DFT results

1. Cu(111)/rock salt-structured CaO(110): r2SCAN+rVV10 interfacial distance 2.30 Å
2. Ru(0001)/K2NiF4-structured Sr₂TiO₄(001): r2SCAN+rVV10 (remark: the interface didn't stay intact) interfacial distance 2.44 Å
3. Al(001)/β-YF3-structured YF₃(010): r2SCAN+rVV10 interfacial distance 2.18 Å
4. Ir(111)/olivine-structured BeAl₂O₄(100): r2SCAN+rVV10 interfacial distance 2.10 Å
5. Nb(110)/orthorhombic perovskite-structured CaZrO₃(001): r2SCAN+rVV10 interfacial distance 1.50 Å
6. Nb(110) on CoSi(001) (FeSi structure): r2SCAN+rVV10 interfacial distance 1.95 Å
7. Tl(0001)/B-type pentoxide-structured Nb₂O₅(100): r2SCAN+rVV10 interfacial distance 2.52 Å
8. Al(111)/litharge-structured SnO(001): r2SCAN+rVV10 interfacial distance 2.74 Å
9. In(101)/scheelite-structured CaMoO₄(112): r2SCAN+rVV10 interfacial distance 1.94 Å
10. Ir(111)/pseudobrookite-structured Ta₃N₅(011): r2SCAN+rVV10 interfacial distance 1.56 Å
11. Ni(111)/Al-terminated 211 MAX-structured Nb₂AlC(0001): r2SCAN+rVV10 interfacial distance 2.02 Å
12. Ir(111) on IrSi(010) (MnP structure): r2SCAN+rVV10 interfacial distance 1.96 Å
13. Bi(0001)/M′-fergusonite-structured YTaO₄(010): r2SCAN+rVV10 interfacial distance 2.43 Å
14. Pb(111)/Hf-terminated orthorhombic perovskite-structured SrHfO₃(101): r2SCAN+rVV10 interfacial distance 2.57 Å
15. Pt(001) on SnO(001) (litharge structure): r2SCAN+rVV10 interfacial distance 2.03 Å
16. Pd(001)/wolframite-structured InTaO₄(−111): r2SCAN+rVV10 interfacial distance 1.66 Å
17. Sn(100)/rhombohedral perovskite-structured LaAlO₃(11−20): r2SCAN+rVV10 interfacial distance 2.19 Å
18. TiN(001)/B-type pentoxide-structured Nb₂O₅(111): r2SCAN+rVV10 interfacial distance 1.90 Å
19. Pt(001)/TiO₂(100) (rutile type): r2SCAN+rVV10 interfacial distance 1.53 Å
20. Ni(111) on Nb2C(01−12) (anti-CdI2 structure): r2SCAN+rVV10 interfacial distance 1.79 Å
21. Cu(001)/rock salt-structured MgO(001): r2SCAN+rVV10 interfacial distance 2.56 Å
22. Pt3Sn(111) on GaN(10−10) (wurtzite structure): r2SCAN+rVV10 interfacial distance 2.19 Å
23. Rh(111)/W-terminated CuAl2-structured W₂B(001): r2SCAN+rVV10 interfacial distance 2.15 Å
24. Au(111)/ZrO2-terminated cubic perovskite-structured BaZrO₃(001): r2SCAN+rVV10 interfacial distance 2.60 Å
25. RuAl(110)/fluorite-structured CdF₂(111): r2SCAN+rVV10 interfacial distance 1.56 Å
26. RuAl(110)/Mo-terminated cubic perovskite-structured SrMoO₃(001): r2SCAN+rVV10 interfacial distance 2.15 Å
27. Ta(110)/TiO2-terminated cubic perovskite-structured BaTiO₃(001): r2SCAN+rVV10 interfacial distance 1.72 Å
28. Ru(0001)/rock salt-structured BaO(001): r2SCAN+rVV10 interfacial distance 2.29 Å
29. Au(111)/scheelite-structured SrMoO₄(001): r2SCAN+rVV10 interfacial distance 2.53 Å
30. Au(001)/zircon-structured ZrSiO₄(100): r2SCAN+rVV10 interfacial distance 2.07 Å
31. Co(0001) on GeO2(101) (rutile structure): r2SCAN+rVV10 interfacial distance 1.48 Å
32. Pd(001) on MoO3(100) (molybdite structure): r2SCAN+rVV10 interfacial distance 1.80 Å